When the gas-phase protolysis SiCl4 + HI → SiCl3I + HCl is calculated with ωB97M-V//ωB97X-D3(BJ), the ΔH_rxn at 298 K is 22.0 kJ mol⁻¹, the reaction Gibbs free energy (T = 100 °C, p = 1 bar) is 17.8 kJ mol⁻¹, the reaction Gibbs free energy (T = 200 °C, p = 1 bar) is 16.9 kJ mol⁻¹, the reaction Gibbs free energy (T = 300 °C, p = 1 bar) is 15.9 kJ mol⁻¹ and the reaction Gibbs free energy (T = 400 °C, p = 1 bar) is 15.0 kJ mol⁻¹.

We ran ωB97M-V/SMD//B3LYP-D4 with 12 explicit outer waters on the stepwise complex formation equilibrium [CoF3(H2O)3] + F⁻ ⇌ [CoF4(H2O)2]⁻ + H2O in aqueous medium (remark: this method missed its lab check; the method's mean absolute error on like measurements is 1.8 log units) and found that its log K for binding at 25 °C is -2.0 and its standard reaction Gibbs energy at 25 °C is 11.3 kJ mol⁻¹.

We ran ωB97M-V//ωB97X-D3(BJ) on the gas-phase electron-impact dissociative ionization e + Cl2O → ClO⁺ + Cl + 2e (remark: not checked against measurements) and found that its minimum energy thermochemically required for the reaction at 0 K is 12.27 eV.

When SrRh6As4 (P-6m2) (r2SCAN structure) is calculated with PBEsol + Boltzmann transport with a constant mean free path (remark: the same calculation in r2SCAN missed its lab check; a component's sign depends on the scattering that is assumed), the ordinary low-field Hall coefficient R_H for B ∥ a at 295 K (negative for electrons) is -1.25 ×10⁻¹⁰ m³/C, the ordinary weak-field Hall coefficient at 295 K with the field along the c axis (negative for electron-like carriers) is -0.600 ×10⁻¹⁰ m³/C and the direction-averaged ordinary low-field Hall coefficient R_H at 295 K (negative for electrons) is -1.03 ×10⁻¹⁰ m³/C.

We ran PBE0-D3(BJ)//ωB97X-D3(BJ) on SiF2I2 → SiFI2 + F (gas phase) (remark: not checked against measurements) and found that its bond dissociation energy at 0 K is 6.17 eV.

When the recoil ejection of O from the surface of bare α-quartz SiO2(0001), closed by siloxane bridges (kick 50° from the outward normal at a random open azimuth to the O atom, which has 2 O-Si bonds to the surface and is outermost, 1.44 nm² cell at 0 K, one trajectory after a recoil of 12.07 eV) is calculated with r2SCAN molecular dynamics, the restoring force on O at 6.94 fs is 5.15 eV/Å, the restoring force on O at 17.83 fs is 3.18 eV/Å, the restoring force on O at 35.72 fs is 0.20 eV/Å, the restoring force on O at 53.55 fs is 0.08 eV/Å and the restoring force on O at 71.55 fs is 0.06 eV/Å.

We ran ωB97M-V//ωB97X-D3(BJ) on the gas-phase reaction RuCp2 + Si(OH)3(Si(OH)3) → Ru(Si(OH)3)Cp + Si(OH)3(cyclo[CHCHCHCHCH]) (second reactant: a molecular model of an oxygen vacancy, which is an Si-Si bond; surface modeled: silica) (remark: not checked against measurements) and found that its H(TS) − ΣH(isolated starting reactants) at 298 K for step 2 of 2 on the singlet path is 125.4 kJ mol⁻¹.

When a complex of the C self-interstitial and the N interstitial in 4H-SiC (P6_3mc) (4H structure, charge state -1, defect point group C1) is calculated with PBEsol at r2SCAN's lattice, the nitrogen–carbon bond distance in the defect center is 1.446 Å and the average distance between the defect C atom and 2 neighboring C atoms is 1.519 Å.

We ran a collision-limit estimate on ωB97M-V//PBE0-D3(BJ) on the gas-phase reaction InBr2 → InBr + Br (remark: not checked against measurements) and found that its log10 of the upper limit to the high-pressure-limit rate constant (s⁻¹) at 200 °C is 0.2, its log10 of the upper limit to the high-pressure-limit rate constant (s⁻¹) at 300 °C is 2.8 and its log10 of the upper limit to the high-pressure-limit rate constant (s⁻¹) at 400 °C is 4.6.

We ran rev-vdW-DF2 on Mo(C6H6) on O/Mo(110) at an O precoverage of 8.0 atoms/nm² (supercell area of 1.12 nm²) (remark: this method missed its lab check on clean surfaces) and found that its formation energy w.r.t. Mo(s) + CH4(g) + H2(g) is 5.79 eV.

We ran r2SCAN on r2SCAN+rVV10 geometries on a free-standing (001) slab of polar orthorhombic (Pca21) Hf0.5Zr0.5O2 with 6 cation layers (each surface takes up 4 H2O per 26 Å² cell, polar direction c, Hf and Zr ordered in alternate layers, face polarities refer to the film as cut) (remark: not checked against measurements; the film left that phase as it relaxed, and what it became depends on the search) and found that its surface excess energy per unit area relative to the parent crystal and gaseous H2O at 0 K, averaged over both sides is -0.971 J/m² and its excess energy over the bulk monoclinic (P21/c) polymorph and free H2O molecules at 0 K is -211.8 meV per cation.

We ran ωB97M-V/SMD//B3LYP-D4 on the cleavage of the Ge–Si bond by aqueous F⁻ in the GeF3-SiH3 cluster model of SiGe (plus 3 explicit H2O, etchant conc. 1 M, proceeding associatively) (remark: this method missed its lab check) and found that its electronic energy of the reactant complex relative to the isolated reactants is -20.7 kJ mol⁻¹, its electronic energy ΔE of the first intermediate (an adduct) with the separated reactants as zero is -86.1 kJ mol⁻¹, its second-transition-state electronic energy ΔE measured from the isolated reactants (Ge–O bond making) is -77.4 kJ mol⁻¹, its ΔE_el(separated reactants → adduct IM2) is -82.4 kJ mol⁻¹, its electronic energy of the third transition state relative to the separated reactants (Ge-Si breaks and 2 H transfers) is 77.0 kJ/mol and its electronic energy of the product complex relative to the isolated reactants is -102.3 kJ mol⁻¹.

When the gas-phase reaction BMe2(NiPr2) → BMe2 + NiPr2 is calculated with PBE0-D3(BJ), the r(B-N), leaving ligand, reactant geometry is 1.407 Å, the overall Wiberg-Mayer bond order between the leaving ligand and the rest of the complex is 1.36, the inverse compliance constant of the breaking bond is 603 N/m, the q_Bader(LG), reactant (LG = leaving group) is -0.71 e and the D_e to unrelaxed fragments is 536 kJ mol⁻¹.

We ran ωB97M-V/C-PCM//B3LYP-D4 on the aqueous cleavage of the Si-F bond of Si(SiH3)3-F (a cluster model of silicon after a halogen's etch) by water (helped by F⁻) (plus 3 explicit H2O, etchant conc. 1 M, proceeding associatively) (remark: this method missed its lab check; the change with temperature is unreliable) and found that its log10 of the per-bond transition state theory rate in s⁻¹ at 80 °C in 1 M etchant is 4.1.

We ran HSE06//r2SCAN+rVV10 on the reaction OH(surface) + 1/2 F2(g) → F(surface) + 1/2 O2(g) + 1/2 H2(g) on hydroxylated monoclinic HfO2(001) surface bearing 7.6 bridging OH/nm², after 5.7 OH/nm² were substituted by F (1.05 nm² supercell) (remark: not checked against measurements) and found that its mean ΔE_rxn from zero up to this coverage is -0.70 eV.

We ran r2SCAN ΔSCF on r2SCAN+rVV10 geometries on an O atom (bonded to H and O; donating an H bond to N) of intact adsorbed H2O2 on bare cubic TaN(100), distorted (coverage 0.65 per nm²) (remark: its lab check passed, but had no case like this; the thin slab distorts; the surface is metastable, as it has a lower form; the slab is probably too thin, so it may be 0.4 eV off; at best metastable, as a reacted form is lower) and found that its O 1s XPS peak position on a Fermi-referenced binding-energy scale calibrated with one measured line is 531.93 eV.

When an In atom (bonded to 6 O; 3.25 Å from the defect) at interstitial H (charge -1; as a hydroxyl; nearest metals Ga at 2.4 Å, Ga at 2.5 Å, Ga at 2.5 Å, Ga at 2.7 Å and In at 3.3 Å) in amorphous In-Ga-Zn oxide (In:Ga:Zn = 1:3:2) is calculated with DFT-r2SCAN (remark: such values missed their lab check, which had only other elements; a learned potential made the glass; it may ionize in a larger cell; metals trap two of the electrons, and in HSE06 such forms are almost never as stable as charge +1), the ¹¹⁵In nuclear quadrupole coupling constant (C_Q) is -267 MHz and the η_Q is 0.57.

We ran r2SCAN-D4//ωB97X-D3(BJ) on the gas-phase dissociative ionization e⁻ + MoCl5(NMe3) → MoCl5⁺ + NMe3 + 2 e⁻ (remark: not checked against measurements) and found that its minimum energy thermochemically required for the reaction at 0 K is 9.72 eV.

When Cu on In's site in bixbyite In2O3 (Ia-3) (on the In site with 6 O neighbours at a mean 2.19 Å, net spin 2 μB at charge 0 and 1 μB at charge -1, in a metastable form at charge 0) is calculated with HISS (remark: such values missed their lab check), the emission linewidth at 0 K for electron capture by the 0 charge state is 0.53 eV.

When the gas-phase dissociative ionization e⁻ + 2-C4F6 → CF3CC + CF3⁺ + 2 e⁻ (parent molecule: hexafluoro-2-butyne) is calculated with PBE0-D3(BJ)//ωB97X-D3(BJ), the minimum energy thermochemically required for the reaction at 0 K is 14.36 eV.

We ran HSE06 on r2SCAN geometries on O on As's site at the Ga core of the 30° Shockley partial in GaAs (F-43m) (Burgers vector 1/6⟨112⟩, line along ⟨110⟩, glide plane (111), core structure: glide set, with its core atoms paired along the line, one defect per 16.0 Å of line) (remark: not checked against measurements) and found that its most stable charge state at the dislocation core with the Fermi level at mid-gap is 1 e, its lowest-formation-energy charge state in the bulk crystal, E_F at midgap is 1 e and its bulk defect level (+1/-1) above E_v is 0.96 eV.

We ran PBE0-D3(BJ) on gaseous SiCl2F2 and found that its Si-F interatomic distance is 1.57 Å and its Si-Cl interatomic distance is 2.01 Å.

We ran DFT-r2SCAN on HfO2 in the tetragonal P42/nmc structure with La replacing 12.5% of the cations, charge-balanced by vacancies on 3.12% of the O sites (epitaxially strained to the (111) plane of the polar phase at 0% biaxial strain, in its own lowest-energy orientation, single Hf28La4O62 SQS) (remark: not checked against measurements; the tetragonal cell is distorted, and is tetragonal only on average; nearer to cubic than to tetragonal) and found that its computed bandgap energy (counting any defect levels) is 4.57 eV.

When P on Al's site in wurtzite AlN (P63mc) is calculated with DD-RSH-CAM (remark: a charge may not be stable), the (2-/4-) transition level above the valence band is 6.14 eV and the (2-/4-) transition level below the conduction band is 0.25 eV.

We ran DFT-r2SCAN on substitutional Mn in Si (lowest-energy configuration for each charge state) and found that its elastic dipole P at charge +1, Fermi level at the valence band maximum, with P_ij = P δ_ij (positive for expansion of the host) is 1.8 eV.

We ran CCSD(T)//ωB97X-D3(BJ) on gaseous MoBr (name: molybdenum monobromide) (remark: not checked against measurements; includes a large, rough spin-orbit shift) and found that its IE_v is 8.12 eV and its adiabatic ionisation potential (AIP) is 8.10 eV.

We ran scalar-relativistic r2SCAN on an isolated pair of neutral Cl and Cs atoms (lowest electronic state found, spin-unrestricted) and found that its twice the total spin projection (2S_z) at 2.2 Å is 0.00 and its twice the total spin projection (2S_z) at 2.4 Å is 0.00.

When Ca on Ga's site in β-Ga2O3 (C2/m) (octahedral Ga site, charge -1, no free-carrier scattering, 1e20 defects/cm³) is calculated with HSE06 (partly with r2SCAN force constants) + T-matrix and Boltzmann transport (remark: the same calculation in r2SCAN missed its lab check on dopants that give free carriers; the defect's scattering is probably a little low), the mean defect-induced phonon scattering rate at 1.5 THz is 1.2 ns⁻¹, the mean defect-induced phonon scattering rate at 2 THz is 4.3 ns⁻¹, the mean defect-induced phonon scattering rate at 3 THz is 23 ns⁻¹, the mean defect-induced phonon scattering rate at 4 THz is 46 ns⁻¹ and the mean defect-induced phonon scattering rate at 6 THz is 52 ns⁻¹.

When a free-standing 0.66 nm thick (100) film of CoSi (P213) (12 atomic layers, both faces Co/Si-terminated and cut 0.87 Å above the next Co/Si layer, with 5.2 O atoms/nm² adsorbed in an ordered layer on the top face) is calculated with PBEsol on rescaled r2SCAN geometries (remark: not checked against measurements), the surface binding energy per adsorbed O atom with respect to ½ O2 (negative if favourable, not ZPE-corrected) is -2.75 eV.

We ran DFT-r2SCAN on ZrO2:Gd (6.25 cat%) in the monoclinic P21/c phase with compensating V_O on 1.56% of sites (epitaxially strained to the (001) plane of the polar phase at +2% biaxial strain, in its own lowest-energy orientation, single Zr30Gd2O63 SQS) (remark: not checked against measurements) and found that its energy relative to the polar orthorhombic Pca2_1 film is -70.4 meV per formula unit.

We ran optB88-vdW//rev-vdW-DF2 on BH2OC(CH3)(CHC(CH3)(O))(ads) on Ni(111) (remark: the same calculation in rev-vdW-DF2 missed its lab check on binding energies) and found that its harmonic Gibbs free energy of adsorption at 10 Pa and 200 °C is 0.04 eV, its harmonic Gibbs free energy of adsorption at 10 Pa and 300 °C is 0.35 eV and its harmonic Gibbs free energy of adsorption at 10 Pa and 400 °C is 0.65 eV.

We ran optB88-vdW on rev-vdW-DF2 geometries on an ordered monolayer of the phosphonic acid C6H7O3P (R-PO(OH)2 → RPO3H* + H*, R = phenyl, H* on a surface anion) on bare monoclinic ZrO2(-111) (4.51 molecules per nm², 2 per cell) (remark: not checked against measurements) and found that its reaction energy per molecule relative to the uncoated surface and gas-phase molecules (negative = favorable) is -3.08 eV.